1. cubic Sc2O3 (Ia-3), Na on Sc's site, on the 8a site with 6 O neighbours at a mean 2.12 Å: DD-RSH-CAM minimum Na–O interatomic distance in charge state +2 2.14 Å, displacement of Na from the lattice site in charge state +2 0.72 Å, minimum Na–O interatomic distance in charge state 0 2.30 Å, displacement of Na from the lattice site in charge state 0 0.05 Å, minimum Na–O interatomic distance in charge state -1 2.27 Å, displacement of Na from the lattice site in charge state -1 0.10 Å
2. ZrSiO4 (I41/amd), Na on Zr's site: DFT-r2SCAN minimum Na–O interatomic distance in charge state +1 2.13 Å, displacement of Na from the lattice site in charge state +1 0.18 Å, minimum Na–O interatomic distance in charge state -1 2.14 Å, displacement of Na from the lattice site in charge state -1 0.21 Å, minimum Na–O interatomic distance in charge state -2 2.16 Å, displacement of Na from the lattice site in charge state -2 0.08 Å